DFT results

Y3NiIr (C2/m) / r²SCAN / D(EF) with spin-orbit interaction 0.81 per eV per atom / cohesive energy Ec including the spin-orbit interaction 5.21 eV/atom
Ba₃GeCl₂ (No. 71) / r2SCAN+rVV10 / cell volume per atom 35 Å³ per atom